Calculated properties

compound; symmetry; system; method; result
Mg4NiZn3; P4/mmm; -; DFT (r2SCAN); electronic DOS in a window of about ±0.2 eV centered on the Fermi energy 0.335 states/eV per atom
InBSb2; P-4m2, tetragonal; -1% uniaxial deformation along [100]; TM; "electronic DOS in a window of about ±0.2 eV centered on the Fermi energy 0.142 states/eV per atom; energy difference ΔE with respect to the unstrained lattice 0.415 meV atom⁻¹; σ (uniaxial, tension positive) -0.449 GPa"
ordered Sr0.5Ca0.5PdSi; P4mm, tetragonal; -; rev-vdW-DF2; electronic DOS in a window of about ±0.2 eV centered on the Fermi energy 0.625 states/eV per atom
Zn2Pt2Rh2VNb; C222, orthorhombic; -; OFR2; "electronic DOS in a window of about ±0.2 eV centered on the Fermi energy 0.450 states/eV per atom; spin polarisation near the Fermi level 31.01 %; largest local spin magnetic moment μ_spin 0.713 μB"
CoFeSrSi2; I-4m2, tetragonal; under biaxial strain of +2.25% in the (001) plane; DFT-PBEsol; "electronic DOS in a window of about ±0.2 eV centered on the Fermi energy 0.589 states/eV per atom; energy difference ΔE with respect to the unstrained lattice 12.10 meV atom⁻¹; mean in-plane stress σ_∥ (positive = tensile) 5.312 GPa"
Mo4HfSc; F-43m, cubic; under an applied pressure of 5 GPa; optB88-vdW; electronic DOS in a window of about ±0.2 eV centered on the Fermi energy 0.749 states/eV per atom
ZnCu2Sc3; P4/mmm, tetragonal; -; DFT-PBEsol; electronic DOS in a window of about ±0.2 eV centered on the Fermi energy 0.748 states/eV per atom
Sc2PC; R-3m, rhombohedral; -; SCAN; "electronic DOS in a window of about ±0.2 eV centered on the Fermi energy 0.290 states/eV per atom; average band velocity magnitude at E_F 6.581 10⁵ m/s"
RuNbWV; F-43m, cubic; -; OFR2; electronic DOS in a window of about ±0.2 eV centered on the Fermi energy 0.648 states/eV per atom
Pd5Ta; Cmmm, orthorhombic; under biaxial strain of +0.8% in the (010) plane; GAM; "electronic DOS in a window of about ±0.2 eV centered on the Fermi energy 0.562 states/eV per atom; energy difference ΔE with respect to the unstrained lattice 1.226 meV atom⁻¹; mean in-plane stress σ_∥ (positive = tensile) 1.570 GPa"
InTaS2; P-6m2, hexagonal; -1.2% uniaxial deformation along [0001]; TM; "electronic DOS in a window of about ±0.2 eV centered on the Fermi energy 0.315 states/eV per atom; average band velocity magnitude at E_F 4.790 10⁵ m/s; energy difference ΔE with respect to the unstrained lattice 1.454 meV atom⁻¹; σ (uniaxial, tension positive) -1.831 GPa"
CrTa3; P4/mmm, tetragonal; -; LDA (VWN); "electronic DOS in a window of about ±0.2 eV centered on the Fermi energy 1.307 states/eV per atom; average band velocity magnitude at E_F 4.583 10⁵ m/s"
InGaBAlSb4; Pm; -; BLYP; electronic DOS in a window of about ±0.2 eV centered on the Fermi energy 0.060 states/eV per atom
GaZnCd4; P4/mmm, tetragonal; -; DFT-PBEsol; "electronic DOS in a window of about ±0.2 eV centered on the Fermi energy 0.321 states/eV per atom; isotropically averaged Drude plasma energy 8.823 eV; ħω_p,ab 9.130 eV; free-carrier plasma energy in the c direction 8.175 eV; ρ_0λ averaged over transport directions 8.738 10⁻¹⁶ Ω m²; ρλ perpendicular to the c-axis 8.370 10⁻¹⁶ Ω m²"
In3AuBa; I4mm, tetragonal; under biaxial strain of +2% in the (110) plane; LDA (VWN); electronic DOS in a window of about ±0.2 eV centered on the Fermi energy 0.419 states/eV per atom
L12 Ir3V; -; -1.5% uniaxial deformation along [001]; MGGAC; "electronic DOS in a window of about ±0.2 eV centered on the Fermi energy 0.448 states/eV per atom; average band velocity magnitude at E_F 5.419 10⁵ m/s"
C15 V2Ta; -; -; LAK; electronic DOS in a window of about ±0.2 eV centered on the Fermi energy 1.659 states/eV per atom
W2VNb; Cmmm, orthorhombic; -; DFT (LDA); "electronic DOS in a window of about ±0.2 eV centered on the Fermi energy 0.708 states/eV per atom; average band velocity magnitude at E_F 5.424 10⁵ m/s"
Au2MoTa; Pmmm, orthorhombic; in the TaMoIr2 lattice; MS1; "electronic DOS in a window of about ±0.2 eV centered on the Fermi energy 0.857 states/eV per atom; average band velocity magnitude at E_F 3.792 10⁵ m/s"
VTa2NbC4; Pmmm; -; hybrid DFT (HSE06); electronic DOS in a window of about ±0.2 eV centered on the Fermi energy 0.325 states/eV per atom
Ru2TiMg; P4/mmm, tetragonal; in the MgVRu2 lattice; PBEsol+SOC; "electronic DOS in a window of about ±0.2 eV centered on the Fermi energy 0.963 states/eV per atom; average band velocity magnitude at E_F 3.742 10⁵ m/s"
half-Heusler CuMgBi; F-43m; -; optB88-vdW; "electronic DOS in a window of about ±0.2 eV centered on the Fermi energy 0.203 states/eV per atom; average band velocity magnitude at E_F 7.827 10⁵ m/s"
Zr2Ta3Sc; P-62m, hexagonal; -; DFT-PBEsol; "electronic DOS in a window of about ±0.2 eV centered on the Fermi energy 1.262 states/eV per atom; isotropically averaged Drude plasma energy 3.647 eV; ħω_p,ab 3.567 eV; free-carrier plasma energy in the c direction 3.801 eV; ρ_0λ averaged over transport directions 11.95 10⁻¹⁶ Ω m²; ρλ perpendicular to the c-axis 12.99 10⁻¹⁶ Ω m²"
InZnTi4N2; P-6m2, hexagonal; -3% uniaxial deformation along [1-100]; DFT-PBEsol; "electronic DOS in a window of about ±0.2 eV centered on the Fermi energy 0.477 states/eV per atom; energy difference ΔE with respect to the unstrained lattice 9.307 meV atom⁻¹; σ (uniaxial, tension positive) -7.852 GPa"